With DFT (LDA), we obtain for SnPbSi₃Ge₅ (space group P1) (remark: doubtful: the gap is so narrow that the bands may be crossed or inverted) a calculated energy gap of 0.1 eV.
With PBE+D3(BJ), we obtain for MoReS₄ (space group Pm) a cell length a of 5.456 Å, a length of lattice vector b of 3.111 Å, a unit-cell edge length c of 6.266 Å, a mass density of 6.693 g cm⁻³, a nearest-neighbor distance averaged over all atoms of 2.385 Å and a conventional-cell β of 106.8 °.
With DFT-PBEsol, we obtain for the (100) face of SiC (space group Ama2) (7.2 Å thick film) a nearest-neighbor distance averaged over all atoms of 1.720 Å, a distance between the top and bottom atomic planes of the slab of 7.690 Å and a separation of the closest pair of atoms of 1.405 Å.
With DFT-PBEsol, we obtain for a neutral Ge-on-Si antisite defect (site 6 of 6) in Ge₄Si₃ (space group Cm) (42 atoms per supercell) a calculated largest Eg near the Fermi energy of 0.433 eV and a calculated HOMO-LUMO gap of 0.433 eV.